r2SCAN+rVV10 predicts that (Dy, Ta) co-doped TiO2 in the α-PbO2 structure (1 Dy and 1 Ta on Ti sites per 16 f.u.) (lowest-energy configuration found, zero stress, space group P1) (remark: not checked against measurements; the α-PbO2-type cell's phonons weren't tested) has an average bond length d_av of Ti of 1.939 Å, an effective coordination number (ECoN) of Ti of 5.4, an average bond length d_av of Ta of 1.980 Å, an effective coordination number (ECoN) of Ta of 5.7, an average bond length d_av of Dy of 2.201 Å and an effective coordination number (ECoN) of Dy of 5.8. r2SCAN+rVV10 gives In-substituted rutile TiO2 (24-f.u. supercell, 2 In_Ti, 1 oxygen vacancy) (lowest-energy configuration found, zero stress, space group P1) (remark: not checked against measurements; the rutile cell can't hold a distortion that may lower it) an average bond length d_av of Ti of 1.941 Å, a shortest bond distance involving titanium of 1.757 Å, an effective coordination number (ECoN) of Ti of 5.6, a maximum titanium offset with respect to its site in the ideal structure of 0.37 Å, an average bond length d_av of In of 2.133 Å and a shortest bond distance involving indium of 2.116 Å. r2SCAN+rVV10 predicts that a coherent rutile TiO2/ZrO2 multilayer with periodic (101) stacking (1/3 cation-layer stacking, stress-free Pc structure) (remark: not checked against measurements) has an average bond length d_av of Ti of 1.946 Å, a shortest bond distance involving titanium of 1.866 Å, an effective coordination number (ECoN) of Ti of 5.3, a maximum titanium offset with respect to its site in the ideal structure of 0.17 Å, an average bond length d_av of Zr of 2.097 Å and a shortest bond distance involving zirconium of 2.075 Å.